Simulation summary

## YNb2Fe2 (space group I4/mmm)
PBEsol+DMFT results
largest persistent d-electron local moment in the paramagnet: 0.164 μ_B
maximum equal-time d-shell moment: 1.792 μ_B

## tetragonal ZrNi5Al4 (space group P4/mmm, #123), neutral zirconium vacancy, 40-site supercell
hybrid DFT (HSE06) results
electronic DOS in a window of about ±0.4 eV centered on the Fermi energy: 0.363 states/eV per atom

## ZrTiGe (space group P-62m), (10-10) surface, 6.1 Å film
DFT (r2SCAN) results
electronic DOS in a window of about ±0.2 eV centered on the Fermi energy: 1.420 states/eV per atom

## orthorhombic Sr2MgBi2 (space group Cmc21, #36)
DFT (LDA) results
direction-averaged hole mass m_h (harmonic mean): 0.463 m₀

## Ru3Ir (space group P63/mmc), Cu substituting for Ru, 1 in 18
DFT (LDA) results
remark: doubtful: it includes the strain energy of another functional's geometry
substitutional energy: 0.95 eV

## tetragonal Ag8As (space group I4/mmm, #139)
TASK results
calculated VBM–CBM gap: 0.00 eV

## antifluorite potassium polonide, (111) face, slab thickness = 9.6 Å
WC results
ionization potential: 3.50 eV

## tetragonal Mg5Au3 (space group I4/mcm, #140), (100) face, slab thickness = 10.6 Å
hybrid DFT (HSE06) results
calculated VBM–CBM gap: 0.00 eV

## monoclinic V2CdCl6 (space group C2/m, #12), two-dimensional (2D) nanosheet, 2-layer slab
HISS results
remark: not the ground state
calculated VBM–CBM gap: 4.54 eV

## famatinite-type InGa3P4 (space group I-42m)
hybrid DFT (HSE06) results
calculated widest gap in the density of states around E_F: 2.263 eV
calculated occupied-unoccupied gap: 2.263 eV

## monoclinic Mn2Ni4Zn3 (space group C2/m, #12)
PET-OMat-S (machine-learned potential) results
formation energy from the elements: -0.17 eV atom⁻¹

## Cu2Bi2O2SSe (space group P4mm)
r²SCAN+D3(BJ) results
CBM effective mass: 0.27 m₀

## Sr2Cu (space group C2/m)
DFT-PBEsol results
B_0: 17 GPa

## tetragonal CaLa4Te5 (space group I4/m, #87), neutral carbon interstitial, relative to the pure elements, supercell of 30 atoms
SOGGA results
remark: doubtful: it includes the strain energy of another functional's geometry
formation enthalpy: 1.41 eV

## triclinic CaAsSe3 (space group P1, #1), substitutional carbon on the arsenic site (site 1 of 2), 1 in every 6 substituted
DFT (r2SCAN) results
remark: doubtful: it includes the strain energy of another functional's geometry
substitutional energy: 3.09 eV

## monoclinic aluminum niobate (AlNbO4) (space group C2/c, #15), (110) face, slab thickness = 8.6 Å
WC results
CBM depth below vacuum: 4.27 eV